Calculated properties

| Compound | Space group | System | measured | Theory | Remark | Result |
|---|---|---|---|---|---|---|
| 6H-zinc monosulfide | - | Te at the S position (TeS) (site 1 of 3), 1 of 24 replaced | undoped ZnS (6H, P63mc): band gap = 3.84 eV | DFT (PBEsol) | - | calculated largest eigenvalue gap in the neighborhood of the Fermi level 1.637 eV; calculated E_gap (HOMO-LUMO) 1.637 eV |
| BaPd2AsSb | Fmmm, no. 69 | - | - | LAK | - | D(E) averaged from about 0.4 eV below to about 0.4 eV above E_F 0.387 states/eV per atom |
| T′-La-438 | - | Pt at the Ni position (PtNi) (site 1 of 2), 1 of 6 replaced | - | DFT (r2SCAN) | doubtful | spin polarization near the Fermi level -18.17 % |
| HfPd8Al2 | Immm | neutral Hf interstitial, 33-atom cell, from the pure elements | - | DFT (r2SCAN) | - | formation enthalpy -1.41 eV |
| YScCTe | P63mc, no. 186 | (11-20) facet, 9.2 Å thick film | - | DFT (r2SCAN) | - | surface formation energy 1.01 J/m^2 |
| RuB | Immm | (100) surface, 4.3 Å film | - | hybrid DFT (HSE06) | doubtful: it includes the strain energy of another functional's geometry | surface formation energy 2.81 J/m^2 |
| MoIr3 | P63/mmc, no. 194 | - | - | OFR2 | - | calculated bandgap 0.00 eV |
| Cs2ThI6 | P-3m1, no. 164 | (0001) facet, 20.5 Å thick film | - | DFT (PBEsol) | - | electron affinity (EA) 2.73 eV |
| ScHf5N5 | P-1, no. 2 | C at the N position (CN) (site 2 of 3), 1 of 15 replaced | - | DFT (r2SCAN) | - | D(E) averaged from about 0.4 eV below to about 0.4 eV above E_F 0.304 states/eV per atom |
| V2MoFe | Fm-3m | (110) surface, 4.1 Å film | - | HISS+SOC | - | vacuum work function 4.58 eV |
| ZrNbMo | Imma, no. 74 | - | - | r2SCAN+SOC | doubtful: it includes the strain energy of another functional's geometry | heat of formation -0.08 eV/atom |
| LaBiO2Se | P21/m, no. 11 | (010) facet, 8.1 Å thick film | - | HSE12s | doubtful: it includes the strain energy of another functional's geometry | surface formation energy 0.56 J/m^2 |
| TlTaSe3 | Pnma, no. 62 | (001) facet, 14.7 Å thick film | - | hybrid DFT (HSE06) | - | calculated bandgap 0.93 eV |
| Nb3SBr7 | P3m1, no. 156 | 2D form, 2-layer stack | - | HSE06+D3(BJ) | - | calculated lowest direct band-gap energy E_dir 0.764 eV |
| Y2Fe3Al | R-3m, no. 166 | - | - | DFT (r2SCAN) | - | a 5.289 Å; c-axis length 13.12 Å |
| Ba8Sr6Ir | R-3, no. 148 | neutral missing Sr atom (VSr), 30 atoms per supercell, pure elements as reference | - | optPBE-vdW | doubtful: it includes the strain energy of another functional's geometry | formation enthalpy 0.97 eV |
| WRu2Zn | Fm-3m | neutral W vacancy, 32-atom cell | - | vdW-DF3-opt1 | - | D(E) averaged from about 0.4 eV below to about 0.4 eV above E_F 0.548 states/eV per atom |
| PtAu5Ag4 | P4/mmm, no. 123 | (110) facet, 8.1 Å thick film | - | EAM (force field) | - | surface formation energy 1.12 J/m^2 |
| Ca2CrTaO6 | C2/m, no. 12 | neutral missing Ca atom (VCa), periodic cell with 40 atoms | - | SOGGA11 | not the ground state | total spin moment per cell 10 μ_B; maximum local spin moment 2.320 μ_B |
| Pd2CuSn | P4/mmm, no. 123 | neutral Sn-on-Cu antisite (SnCu), 32 atoms per supercell, pure elements as reference | - | DFT (r2SCAN) | doubtful | formation enthalpy 0.93 eV |
| In2PSb | I-42d, no. 122 | (110) facet, 6.6 Å thick film | - | PET-OMat-S (machine-learned potential) | - | surface formation energy 0.45 J/m^2 |
| Sr2SnF8 | C2/m, no. 12 | Sb at the Sn position (SbSn), 1 of 4 replaced | - | PBEsol0 | - | calculated largest eigenvalue gap in the neighborhood of the Fermi level 3.377 eV; calculated E_gap (HOMO-LUMO) 2.385 eV; total spin moment per cell 1 μ_B; maximum local spin moment 0.412 μ_B |
| Ga3Al2P5 | C2, no. 5 | (100) facet, 4.3 Å thick film | - | hybrid DFT (HSE06) | - | ionisation energy 5.33 eV |
| LaTa2Ru3 | P4/mmm | neutral La vacancy, 24-atom cell | - | DFT (r2SCAN) | - | D(E) averaged from about 0.4 eV below to about 0.4 eV above E_F 0.570 states/eV per atom |
| Ca2Pb2TeS3 | I4/mmm, no. 139 | - | - | DFT (r2SCAN) | - | speed of sound (shear waves, polycrystal) 2.159 km s⁻¹; elastic Debye temperature θ_D 237.8 K |
| VHf3NbC5 | Imm2 | (010) surface, 9.0 Å film | - | rev-vdW-DF2 | - | vacuum work function 4.18 eV |
| nickel gallium oxide (NiGa2O4) | I41/amd, no. 141 | Ti at the Ga position (TiGa), 1 of 8 replaced | - | DFT (r2SCAN) | doubtful: it includes the strain energy of another functional's geometry | ΔE_sub -3.20 eV |
| SrLaTeSe | R3m | - | - | DFT (PBEsol) | - | D(E) averaged from about 0.4 eV below to about 0.4 eV above E_F 0.470 states/eV per atom |
| Ti4WGe3 | I4/mcm, no. 140 | - | - | PET-OMAD-S (machine-learned potential) | - | softest optical mode frequency at q = 0 (negative if unstable) 92.23 cm^-1 |
| Ta5VFeIr | Pmm2, no. 25 | - | - | PET-OMat-S (machine-learned potential) | - | speed of sound (shear waves, polycrystal) 2.445 km s⁻¹; elastic Debye temperature θ_D 321.2 K |
| CoPt3Ni3 | - | thin film exposing the (010) face, film thickness ~7 Å, plane indexed on the ordered lattice, Ru replacing the outermost Pt atoms | - | hybrid DFT (HSE06) | doubtful | vacuum work function 4.62 eV |
| WNi2Si3 | Pmc21 | - | - | HSE12s | - | D(E) averaged from about 0.4 eV below to about 0.4 eV above E_F 0.167 states/eV per atom |